Computed values

BaHAt [P-6m2]
functional: HSE06 with spin-orbit coupling
valley splitting at the valence band maximum (HSE06): 0.000 meV

Li2GeTe3 [Cmc21, #36]
functional: HSE06 with spin-orbit coupling
valley splitting at the valence band maximum (HSE06): 0.000 meV
difference between the minimum direct gap and the fundamental gap (HSE06+SOC): 0.41 eV